{"compound": "AlCTa2 MAX phase", "space_group": "P63/mmc, No. 194", "system": "averaged over orientations, single crystal with fully diffuse surfaces", "method": "r²SCAN + SOC + a Boltzmann size-effect model", "remark": "not checked against measurements; its bulk resistivity comes from a calculation that missed its lab check", "film resistivity ρ at t = 5 nm, T = 295 K [μΩ cm]": 65.9, "film resistivity ρ at t = 10 nm, T = 295 K [μΩ cm]": 51.3, "film resistivity ρ at t = 20 nm, T = 295 K [μΩ cm]": 43.6, "film resistivity ρ at t = 50 nm, T = 295 K [μΩ cm]": 39.0}
{"compound": "B2 PdAl", "space_group": "Pm-3m", "system": "(001) top surface, current in that plane and perpendicular to [100], single crystal with fully diffuse surfaces", "method": "r²SCAN + a Boltzmann size-effect model", "remark": "not checked against measurements; its bulk resistivity comes from a calculation that missed its lab check", "film resistivity ρ at t = 5 nm, T = 295 K [μΩ cm]": 17.1, "film resistivity ρ at t = 10 nm, T = 295 K [μΩ cm]": 12.7, "film resistivity ρ at t = 20 nm, T = 295 K [μΩ cm]": 10.1}